Mg₂ScSn in P4/mmm, #123, under biaxial strain of +2.4% in the (001) plane / SG4 / minimum optical phonon frequency ω_min at the Γ point (imaginary modes negative) 139.2 1/cm
InSbSe₃ in Cmc2₁, #36, under uniaxial strain of +1.5% in the [100] direction / MACE-MPA-0+D3(BJ) (machine-learned potential) / minimum optical phonon frequency ω_min at the Γ point (imaginary modes negative) 26.04 1/cm